DFT results

compound & space group & system & experimental value & functional & remark & result \\
\hline
decomposition of surface-bound SiF to F* and Si* on Si-terminated CoSi2 (111) & - & - & - & optB88-vdW//rev-vdW-DF2 & the same calculation in rev-vdW-DF2 missed its lab check; the saddle has no imaginary mode on a rigid slab & activation barrier from the adsorbed reactant 0.78 eV \\
bare Mo(110) & - & reaction CF3C2H4SH → C3H4F3S* + H* (by C-H scission), 1.12 nm² cell, gas at 10 Pa & - & transition-state theory on rev-vdW-DF2//r²SCAN+rVV10 & this method missed its lab check on sticking probabilities; with estimated vibrations & log10 of the rate constant of the reaction from the adsorbed state in s⁻¹ (250 °C) 7.1 \\
transition state of the gas-phase reaction Si(CH3)3(N(CH3)2) + SiH3NHSiH3 → Si(CH3)3(N(SiH3)2) + HN(CH3)2 & - & singlet path; second reactant: a molecular model of an imide bridge; surface modeled: silicon nitride & - & ωB97X-D3(BJ) & - & H-N distance (forming bond) 1.03 Å; H-N Mayer bond order (forming bond) 0.87 \\
MgHg2 & I4/mmm & - & a = 3.84 Å (MoSi2 type) & PBEsol & - & lattice constant a 3.806 Å; lattice constant c 8.739 Å \\
elemental silicon & - & substitutional Pd atom, charge +1, spin 1/2, about C3v symmetry, nucleus: Si with 4 Si at 2.34 to 2.37 Å, 6.1 Å from the atom with the most spin, mean of 3 alike & - & DD-PBE0 on HSE06 geometries & the isotropic part lacks core polarization & isotropic ²⁹Si hyperfine coupling a -16.8 MHz; axial ²⁹Si hyperfine coupling b (A∥ = a + 2b) -4.31 MHz \\
gas-phase reaction Sn(iPr)(NMe2)3 + HF → SnF(NMe2)3 + C3H8 & - & - & - & ωB97M(2)//PBE0-D3(BJ) & not checked against measurements & reaction enthalpy at 298 K -87.5 kJ/mol \\
gas-phase ligand exchange Al(CH3CH(CH3)O)(CH3)2 + Si2H6 → AlH(CH3CH(CH3)O)(CH3) + CH3SiH2SiH3 & - & - & - & transition-state theory with Eckart tunneling on PW6B95-D3(BJ)//ωB97X-D3(BJ) & not checked against measurements & log10 of the rate constant in cm³ molecule⁻¹ s⁻¹ (100 °C, high-pressure limit) -29.0; log10 of the rate constant in cm³ molecule⁻¹ s⁻¹ (200 °C, high-pressure limit) -26.3; log10 of the rate constant in cm³ molecule⁻¹ s⁻¹ (300 °C, high-pressure limit) -24.5; log10 of the rate constant in cm³ molecule⁻¹ s⁻¹ (400 °C, high-pressure limit) -23.3 \\
gaseous TaH3⁻ & - & quartet, anion of: tantalum trihydride & - & ωB97X-D3(BJ) & - & harmonic wavenumber (mode 1 of 6 in ascending order) 399 cm-1; harmonic wavenumber (mode 2 of 6 in ascending order) 474 cm-1; harmonic wavenumber (mode 3 of 6 in ascending order) 475 cm-1; harmonic wavenumber (mode 4 of 6 in ascending order) 1514 cm-1; harmonic wavenumber (mode 5 of 6 in ascending order) 1515 cm-1; harmonic wavenumber (mode 6 of 6 in ascending order) 1595 cm-1 \\
the gas-phase ion-pair formation e⁻ + GaMe(hfac) → GaMe⁺ + hfac⁻ + e⁻ & - & hfac: hexafluoroacetylacetonato & - & ωB97M-V//ωB97X-D3(BJ) & not checked against measurements & thermochemical threshold energy at 0 K 7.06 eV \\
interstitial Cu in amorphous Si3N4 & - & q = -1, E_F = E_g/2 above the VBM, average of the lowest-energy sites of all cells & - & DD-PBE0 on r²SCAN geometries & not checked against measurements; a learned potential made the glass; the guest binds to a flaw of the glass in some cells & solution energy (against a free Cu atom) -1.49 eV \\
interstitial C atom beneath the Nb(110) surface & - & 1.6 C/nm², most stable site at depth ≤ 2.15 Å & - & r²SCAN+rVV10 on rescaled rev-vdW-DF2 geometries & the same calculation in rev-vdW-DF2 missed its lab check on pure metals & absorption energy (C taken from gaseous CH4 minus 2 H2, negative if exothermic) 0.23 eV; energy relative to C on the surface -0.07 eV \\
non-crystalline HfO2 with 6.7 surface OH groups per square nanometer & - & reaction C4H4N* + H* → pyrrole at a full inhibitor layer of pyrrole (bound by pyrrole + OH* → C4H4N* + H2O; 3.3 per nm²), surface cell area 1.19 nm² & - & transition-state theory on rev-vdW-DF2//r²SCAN+rVV10 & r2SCAN+rVV10 missed its lab check on layers' densities and losses; one patch of a glass that a learned potential made; the loss may only thin the layer & log10 of the net rate per site in s⁻¹, ignoring competing reactions (150 °C) 7.6; log10 of the net rate per site in s⁻¹, ignoring competing reactions (250 °C) 9.0; log10 of the net rate per site in s⁻¹, ignoring competing reactions (350 °C) 9.7; log10 of the net rate per site in s⁻¹, ignoring competing reactions (450 °C) 10.2 \\
gas-phase dissociation GaMe2(OH2)⁺ → GaMe2 + H2O⁺ & - & - & - & ωB97M-V//ωB97X-D3(BJ) & not checked against measurements & dissociation energy at 0 K 7.74 eV \\
gas-phase dissociative ionization e⁻ + BMe2(StBu) → BMe(StBu)⁺ + CH3 + 2 e⁻ & - & - & - & r²SCAN-D4//ωB97X-D3(BJ) & not checked against measurements & thermochemical threshold energy at 0 K 9.89 eV \\
a-Al2O3 substrate with 7.2 OH per nm² after the Ru(DMBD)(CO)3 precursor has reacted to give surface-bound Ru(DMBD)(CO)2 and free CO & - & H2 adsorbed, surface cell area 1.11 nm² & - & r²SCAN+rVV10 & not checked against measurements; one patch of a glass that a learned potential made; the slab has a lower form & molecular adsorption energy (negative if bound) -0.10 eV \\
H interstitial (H_i) near the interface, nitrided SiO2 on 4H-SiC polar faces & - & 1.0 Å into the 4H-SiC from interface 1, the Si face, (0001), of 4H-SiC against nitrided SiO2, bonded to 1 C + 1 Si at charge +1, bonded to 2 Si at charge -1 & - & r²SCAN & one site in one model; shallow levels aren't counted; its depth differs with its charge & stable charge with the Fermi level at the VBM of 4H-SiC 1 e; stable charge with the Fermi level at the CBM of 4H-SiC -1 e \\